Computed values

Q: What does ωB97M-V//ωB97X-D3(BJ) give for GeH(OH)$_2$⁺ → OH⁺ + GeH(OH) (gas phase) (remark: not checked against measurements)?
A: The 0 K dissociation energy is 8.21 eV.